{"compound": "Al3GaSe3S2", "space_group": "Cm", "method": "MACE-MPA-0 (machine-learned potential)", "bulk modulus K [GPa]": 46}
{"compound": "Sc2CoGa", "space_group": "Fm-3m", "method": "DFT (PBEsol)", "remark": "not the ground state", "bulk modulus K [GPa]": 105}
{"compound": "NiAu6Cu5", "space_group": "Immm", "method": "DFT (PBEsol)", "bulk modulus K [GPa]": 176}
{"compound": "V3C", "space_group": "#62", "method": "SevenNet-0 (machine-learned potential)", "bulk modulus K [GPa]": 237}
{"compound": "Ba2Cu2S3O", "space_group": "#69", "method": "HSE06 hybrid DFT", "bulk modulus K [GPa]": 60}
{"compound": "ordered Zr0.2Ti0.8", "space_group": "#87", "method": "DFT (PBEsol)", "bulk modulus K [GPa]": 109}
{"compound": "ordered Mg0.25Cd0.5Hg0.25Se", "space_group": "#121", "method": "SevenNet-l3i5 (machine-learned potential)", "bulk modulus K [GPa]": 43}
{"compound": "CsKCd2P2", "space_group": "P-3m1", "method": "PET-MAD-S 1.6 (machine-learned potential)", "bulk modulus K [GPa]": 33}
{"compound": "FrAgSnF6", "space_group": "#149", "method": "DFT (PBEsol)", "bulk modulus K [GPa]": 21}
{"compound": "Ag2Zn2TeO6", "space_group": "#12", "method": "MACE-MPA-0 (machine-learned potential)", "bulk modulus K [GPa]": 67}
{"compound": "Zr8Cu", "space_group": "#139", "method": "MEAM (force field)", "bulk modulus K [GPa]": 97}
{"compound": "Y4CuAg3Se8", "space_group": "#156", "method": "MACE-MPA-0 (machine-learned potential)", "bulk modulus K [GPa]": 53}
{"compound": "La6PtZn5", "space_group": "Cmmm", "method": "DFT (PBEsol)", "bulk modulus K [GPa]": 59}
{"compound": "Ni4Au", "space_group": "#12", "method": "EAM (force field)", "bulk modulus K [GPa]": 145}
{"compound": "ordered Zr0.5Ti0.5Pd", "space_group": "#123", "method": "DFT (PBEsol)", "bulk modulus K [GPa]": 157}
{"compound": "Ta2Rh", "space_group": "#140", "method": "PET-OMAD-S (machine-learned potential)", "bulk modulus K [GPa]": 219}